Calculated properties

With DFT (PBEsol), we obtain for a nanosheet of LiBr an average in-plane Young's modulus of the sheet of 9.85 N/m. Calculations on Ba<sub>2</sub>LaFe<sub>3</sub>O<sub>9</sub> [P-3m1] (10 GPa) with DFT-LDA yield a lattice parameter along the a axis of 5.340 angstrom, a unit cell dimension c of 6.513 angstrom, a theoretical density of 7.484 g/cc, a mean nearest-neighbour distance of 2.035 angstrom, a minimum distance from O to its nearest neighbors of 1.880 angstrom and a longest center-to-vertex distance in the O coordination polyhedron of 1.895 angstrom. Calculations on YAlN<sub>2</sub> [R-3m] with HSE06@PBE yield a calculated E<sub>g</sub>^dir of 3.414 eV. Calculations on InGa<sub>2</sub>AlP<sub>4</sub> [R3m] with PET-MAD-S 1.6 (machine-learned potential) yield a formation enthalpy of -0.51 eV atom⁻¹. With DFT (PBEsol), we obtain for In2Ga2SeTe3 [Fmm2] (+2.4% biaxial strain in the (001) plane, other dimensions held) an E<sub>strain</sub> of 6.685 meV atom⁻¹ and an average of the two in-plane principal stresses (tension taken as positive) of 1.680 GPa. With DFT (PBEsol), we obtain for ScHfFe<sub>4</sub> [F-43m] (+3% (110) biaxial strain, out-of-plane dimension fixed) a D(E) averaged from about 0.2 eV below to about 0.2 eV above E<sub>F</sub> of 0.704 states/eV per atom, a near-E<sub>F</sub> spin polarization of 14.48 %, a maximum local spin moment of 1.832 μ_B and an average of the two in-plane principal stresses (tension taken as positive) of 9.969 GPa. With HSE06@PBE, we obtain for ZnSnPAs [I2<sub>1</sub>2<sub>1</sub>2<sub>1</sub>] (under biaxial strain of +1% in the (001) plane) a calculated VBM–CBM gap of 0.79 eV. Calculations on AgIn<sub>2</sub>N [P4/mmm] with DFT (PBEsol) yield a formation enthalpy of 0.72 eV atom⁻¹. With GFN1-xTB (tight binding), we obtain for W<sub>3</sub>MoS<sub>2</sub>Se<sub>6</sub> [P3m1] (-1% [1-100] uniaxial strain) a cell volume per atom of 18.4 Å³/atom. Calculations on W<sub>2</sub>NbVS<sub>8</sub> [Pmm2] with PBE+D3(BJ) yield a cell volume per atom of 17.5 Å³/atom. With PET-OMat-S (machine-learned potential), we obtain for ordered InSb<sub>0.75</sub>P<sub>0.25</sub> [P-43m] (remark: without LO-TO splitting) an ω<sub>max</sub>(Γ) of 258 1/cm. With MACE-MPA-0 (machine-learned potential), we obtain for CdO [Fm-3m] a Voigt–Reuss–Hill shear modulus of 42.15 GPa, a modulus of elasticity (Hill average) of 113.5 GPa, a single-crystal elastic constant C11 of 179.1 GPa, a single-crystal elastic constant C12 of 94.88 GPa, a single-crystal elastic constant C44 of 42.17 GPa and a ν<sub>H</sub> of 0.346.